Calculated properties

crystal	symmetry	theory	density of states N(E) averaged over approximately EF ± 0.2 eV [states/eV per atom]
TaRu7	Fm-3m	revTPSS	0.938